Simulation summary

With DFT-r2SCAN, we obtain for MnCoRhGe (space group F-43m) a logarithmic derivative of the magnetic moment with respect to volume of 0.38 and a K of 197 GPa.

With DFT-r2SCAN, we obtain for Mn2ScGeC (space group Cmcm) a logarithmic derivative of the magnetic moment with respect to volume of 1.48 and a K of 104 GPa.

Calculations on the strontium cobalt iridium arsenide SrCoIrAs2 (space group I-4m2) with DFT-r2SCAN yield a logarithmic derivative of the magnetic moment with respect to volume of 1.11 and a K of 75.7 GPa.

With DFT-r2SCAN, we obtain for the Mg-Hf-Fe-Rh compound Mg2HfFeRh4 (space group P4/mmm) a logarithmic derivative of the magnetic moment with respect to volume of 0.40 and a K of 171 GPa.

With DFT-r2SCAN, we obtain for the Sr-Fe-Sn compound SrFe2Sn2 (space group Pmmn) a logarithmic derivative of the magnetic moment with respect to volume of 0.41 and a K of 58.0 GPa.

Calculations on Pb2MnV2O9H (space group P21/m) with r2SCAN+U yield a logarithmic derivative of the magnetic moment with respect to volume of 0.09 and a K of 68.7 GPa.

Calculations on the nickel iron rhodium oxide Ni2FeRhO6 (space group R3) with r2SCAN+U yield a logarithmic derivative of the magnetic moment with respect to volume of 0.52 and a K of 201 GPa.

Calculations on the iron cobalt germanide FeCoGe4 (space group I4/mcm) with DFT-r2SCAN yield a logarithmic derivative of the magnetic moment with respect to volume of 1.57 and a K of 116 GPa.

With DFT-r2SCAN, we obtain for the Sc-Ti-Co-Ru compound ScTiCoRu (space group P4mm) a logarithmic derivative of the magnetic moment with respect to volume of 2.61 and a K of 153 GPa.

Calculations on the niobium manganese gallium carbide NbMnGaC (space group P-3m1) with DFT-r2SCAN yield a logarithmic derivative of the magnetic moment with respect to volume of 1.05 and a K of 165 GPa.

With DFT-r2SCAN, we obtain for the Y-Sc-Mg compound YSc4Mg5 (space group P4/mmm) a logarithmic derivative of the magnetic moment with respect to volume of 0.33 and a K of 49.7 GPa.

With DFT-r2SCAN, we obtain for NiAs-type CrSe a logarithmic derivative of the magnetic moment with respect to volume of 0.24 and a K of 84.3 GPa.